Calculated properties

Crystal; Space group; Case; Functional; Average DOS within approximately ±0.4 eV of the Fermi level [states/eV per atom]
tetragonal pentatantalum trisilicide; -; Sb dopant on a Si site (9-fold site), 16.7% Sb; DFT (PBE); 0.435
indium(II) telluride-II; -; neutral In vacancy defect, 32-atom cell; AM05; 0.404
GaAlNAs; P3m1, No. 156; neutral As vacancy defect, 36-atom cell; DFT (PBE); 0.130
TaWS2Se2; P-6m2, No. 187; As dopant on a S site, 25% As; WC; 0.435